DFT results

When a neutral Pt vacancy defect in Lu4PtCd (F-43m) (24-atom cell, from the pure elements) is calculated with PET-OMat-S (machine-learned potential), the E_f is 3.57 eV.